{"compound": "bilayer NbSe3", "method": "r2SCAN+rVV10", "remark": "this method failed a lab check: work of separation", "work of separation [J m-2]": 0.428}
{"compound": "monolayer WSSe (Se side down) supported on In(001)", "method": "r2SCAN+rVV10", "energy per unit area to separate the interface into unrelaxed slabs [J m-2]": 0.368, "sheet-to-surface distance [angstrom]": 3.37, "contact work function [eV]": 4.06, "vacuum level shift on adding the 2D layer [eV]": 0.775}
{"compound": "rhombohedral MgTiO3(01-12) on top of orthorhombic CaMnO3(010)", "method": "r2SCAN+rVV10", "work of separation [J m-2]": 2.87, "shortest interfacial contact distance [angstrom]": 1.85, "interface dipole (ID) [eV]": -1.49}
{"compound": "zinc-blende ZnO", "method": "r2SCAN+rVV10", "net magnetization [μ_B/atom]": 0.00, "expt.": "ZnO (P63mc): saturation moment per atom = 0.0045 μB (298 K, defect-induced magnetism, 480 nm thick film, maximum versus thickness; bulk is diamagnetic, SQUID magnetometry)"}
{"compound": "Pnma BaCO3(100) on P63/mmc InSe(0001)", "method": "r2SCAN+rVV10 with HSE06 band edges", "valence band offset (BaCO3 relative to InSe) [eV]": -1.04, "conduction band offset (BaCO3 relative to InSe) [eV]": 4.10}
{"compound": "hexagonal ScB2(10-11) on top of hexagonal ZrNi3(0001)", "method": "r2SCAN+rVV10", "work of separation [J m-2]": 3.91, "shortest interfacial contact distance [angstrom]": 2.12, "Φ(ScB2) − Φ(ZrNi3) [eV]": -0.888}
{"compound": "Pnma IrGe(001) on P63/mmc BN(0001)", "method": "r2SCAN+rVV10", "shortest interfacial contact distance [angstrom]": 3.14, "interface dipole (ID) [eV]": 0.665}
{"compound": "2D heterostructure YOBr/WSTe", "method": "r2SCAN+rVV10 with HSE06 band edges", "conduction band offset (YOBr relative to WSTe) [eV]": 0.778}
{"compound": "2D heterostructure HfSeS/MoxW1−xTe2 (x = 0.25)", "method": "r2SCAN+rVV10 with HSE06 band edges", "remark": "unreliable, as it has next to no gap; this method failed a lab check: barrier for holes", "valence band offset (Mo0.25W0.75Te2 relative to HfSeS) [eV]": 1.23}
{"compound": "RbSO2F", "space_group": "P21/m", "method": "r2SCAN+rVV10", "net magnetization [μ_B/atom]": 0.00}
{"compound": "Ru(0001) on a KCl(001) (rock salt structure) substrate", "method": "r2SCAN+rVV10", "separation between the metal and substrate slabs [angstrom]": 2.67}
{"compound": "LaInO3/SrSnO3 interface, strained to SrSnO3 (001)", "method": "a dielectric-dependent hybrid with spin–orbit coupling", "valence band offset (LaInO3 relative to SrSnO3) [eV]": 0.778, "computed band gap of LaInO3 [eV]": 4.89, "computed band gap of SrSnO3 [eV]": 4.28}
{"compound": "monolayer arsenene on IrTe2", "method": "r2SCAN+rVV10 with HSE06 band edges", "remark": "this method failed a lab check: a barrier's change between two contacts, against spectra", "n-SBH [eV]": 0.961, "p-SBH [eV]": 1.14}
{"compound": "monolayer α-In2Se3 (tetrahedral In down) on VTe2", "method": "r2SCAN+rVV10", "energy per unit area to separate the interface into unrelaxed slabs [J m-2]": 0.239, "sheet-to-surface distance [angstrom]": 3.63, "contact work function [eV]": 4.83, "vacuum level shift on adding the 2D layer [eV]": 1.37}
{"compound": "SiC(111)B (F-43m)/rhombohedral MoS2(0001) heterointerface", "method": "r2SCAN+rVV10 with HSE06 band edges", "valence band offset (SiC relative to MoS2) [eV]": -0.251, "conduction band offset (SiC relative to MoS2) [eV]": 0.562}
{"compound": "Sc3AlO6", "space_group": "R-3", "method": "DFT-r2SCAN", "shear modulus [GPa]": 95, "elastic modulus [GPa]": 246}